Calculated properties

TiVGe4 [F222], manganese atom occupying a vanadium lattice site, substitution level 1/6; DFT (PBEsol); DOS within ~0.4 eV of E_F: 0.468 states/eV per atom; spin polarization near E_F: 5.45 %; net spin magnetic moment per cell: 2.843 μB; highest spin moment of any atom: 2.305 μB
V2S2SeTe [P3m1]; PBE+D3(BJ); DOS within ~0.4 eV of E_F: 0.589 states/eV per atom; spin polarization near E_F: -23.93 %; highest spin moment of any atom: 0.771 μB
β-gold monoselenide [C2/m]; r2SCAN+D3(BJ); DOS within ~0.4 eV of E_F: 0.151 states/eV per atom
Fe2VN3 [P3m1], niobium atom occupying a vanadium lattice site, substitution level 1/4; DFT (PBEsol) (remark: doubtful); DOS within ~0.4 eV of E_F: 0.719 states/eV per atom
Re2C [P63/mmc], Ag substituting for Re, 25% Ag; LAK; DOS within ~0.4 eV of E_F: 0.488 states/eV per atom
diruthenium trioxide [C2/c], fluorine atom occupying an oxygen lattice site (site 2 of 2), 4.17% F doping; DFT (PBE); DOS within ~0.4 eV of E_F: 0.525 states/eV per atom
Ta5NbN6 [Pmm2], neutral nitrogen vacancy defect (site 3 of 4), 24-atom supercell; DFT (PBEsol); DOS within ~0.4 eV of E_F: 0.256 states/eV per atom
Ga5AlN4P2 [P3m1], neutral Ga vacancy (site 2 of 5), 36-atom cell; DFT (PBE) (remark: doubtful); DOS within ~0.4 eV of E_F: 0.184 states/eV per atom
ZrSnTe4 [P-3m1], bismuth atom occupying a tellurium lattice site (next to 3 Zr), 25% Bi doping; DFT-LDA; DOS within ~0.4 eV of E_F: 0.592 states/eV per atom
HfTiSi2 [P21/m], Sc substituting for Hf, under -0.8% of biaxial strain in the (001) plane (on the ordered crystal's own axes), 12.5% Sc; SCAN; DOS within ~0.4 eV of E_F: 0.337 states/eV per atom
TiMoN2 [P-6]; DFT (PBE) (remark: doubtful); DOS within ~0.4 eV of E_F: 0.235 states/eV per atom
MgIn [Cmmm], (110) biaxial strain ε = -2% (a {100} plane of the underlying cubic structure); DFT (PBE); DOS within ~0.4 eV of E_F: 0.409 states/eV per atom
TaWS2Se2 [P3m1], Nb substituting for Ta, 1 in 4; DFT-LDA; DOS within ~0.4 eV of E_F: 0.363 states/eV per atom
Rh2Bi [Fm-3m], lead atom occupying a bismuth lattice site, substitution level 1/8; rSCAN; DOS within ~0.4 eV of E_F: 0.533 states/eV per atom
Nb4S3Se2Te3 [Pm]; DFT-LDA; DOS within ~0.4 eV of E_F: 0.703 states/eV per atom
tungsten digermanide [I4/mmm], neutral germanium vacancy defect, 27-atom supercell; DFT-LDA; DOS within ~0.4 eV of E_F: 0.375 states/eV per atom
W2MoReS8 [Pmm2], neutral Mo interstitial, 24-atom cell; GFN1-xTB (tight binding); DOS within ~0.4 eV of E_F: 0.368 states/eV per atom
TaRu2Al [P4/mmm], germanium atom occupying an aluminum lattice site, 25% Ge doping; DFT-LDA (remark: doubtful); DOS within ~0.4 eV of E_F: 0.430 states/eV per atom
palladium monoselenide [P-3m1], neutral palladium vacancy defect, 36-atom supercell; DFT (PBEsol); DOS within ~0.4 eV of E_F: 0.550 states/eV per atom
ZrTiPd2Si4 [Pm], bismuth atom occupying a silicon lattice site (site 1 of 4), substitution level 1/16; r2SCAN meta-GGA; DOS within ~0.4 eV of E_F: 0.357 states/eV per atom
Mg2HgZnO4 [Pmmm], antimony atom occupying a magnesium lattice site (site 1 of 2), +1% equibiaxial strain parallel to (100), Sb doping level 25%; optB88-vdW; DOS within ~0.4 eV of E_F: 0.135 states/eV per atom
vanadium aluminium carbide MAX phase [P6_3/mmc]; RPBE; DOS within ~0.4 eV of E_F: 0.547 states/eV per atom
alpha-tungsten monocarbide, +0.5% biaxial strain in the (0001) plane; DFT (PBE); DOS within ~0.4 eV of E_F: 0.157 states/eV per atom
InSn [Pm-3m]; DFT-LDA (remark: doubtful); DOS within ~0.4 eV of E_F: 0.562 states/eV per atom
niobium(IV) selenide [P6_3/mmc]; optB88-vdW (remark: doubtful); DOS within ~0.4 eV of E_F: 0.705 states/eV per atom
copper dibromide [C2/m], -0.8% biaxial strain in the (001) plane; r2SCAN+D3(BJ); DOS within ~0.4 eV of E_F: 0.606 states/eV per atom
ScTiCo4 [F-43m], neutral Co vacancy, 24-atom cell; DFT (PBEsol); DOS within ~0.4 eV of E_F: 1.303 states/eV per atom; spin polarization near E_F: -32.23 %; net spin magnetic moment per cell: 9.882 μB; highest spin moment of any atom: 0.961 μB
β-LiPb, neutral lead vacancy defect, 32-atom supercell; PBE+D3(BJ); DOS within ~0.4 eV of E_F: 0.350 states/eV per atom
Hf3Ti2MoN6 [Pm], Cl substituting for N (next to 1 Hf, 2 Mo and 3 Ti), 8.33% Cl; r2SCAN meta-GGA; DOS within ~0.4 eV of E_F: 0.287 states/eV per atom
TaMoSSe3 [P3m1], neutral selenium-on-sulfur antisite, 24-atom supercell; PBE+rVV10L; DOS within ~0.4 eV of E_F: 0.360 states/eV per atom
SiSn [R3m], neutral Si vacancy (next to 1 Si and 3 Sn), 32-atom cell; DFT (PBE); DOS within ~0.4 eV of E_F: 0.212 states/eV per atom
NbSiC2 [P6_3mc], bismuth atom occupying a silicon lattice site, substitution level 1/8; DFT (PBE); DOS within ~0.4 eV of E_F: 0.382 states/eV per atom